Simulation summary

Calculations on the N_O defect in a-In-Ga-Zn-O with a cation ratio of In:Ga:Zn = 1:4:1 (O site originally coordinated by three Ga atoms at 1.85, 1.91 and 2.01 Å) with DD-PBE0 (remark: a learned potential made the glass; not checked against measurements, and a related check on crystals missed; a single hole may be bound too weakly; one site in one model) yield a (+/0) CTL below the CBM of 0.79 eV, a (0/-) CTL below the CBM of 1.38 eV, a (+/0) CTL above the VBM of 3.04 eV and a (0/-) CTL above the VBM of 2.46 eV.